DFT results

According to r2SCAN+rVV10, amorphous 50.3SnO2–42.8ZnO–7In2O3 (mol%) (remark: a learned potential made the glass) has a harmonic vibrational heat capacity per unit mass at 100 K of 0.180 J/g·K, a harmonic vibrational heat capacity per unit mass at 150 K of 0.262 J/g·K, a harmonic vibrational heat capacity per unit mass at 200 K of 0.325 J/g·K, a harmonic vibrational heat capacity per unit mass at 250 K of 0.371 J/g·K, a harmonic vibrational heat capacity per unit mass at 300 K of 0.405 J/g·K and a harmonic vibrational heat capacity per unit mass at 400 K of 0.447 J/g·K.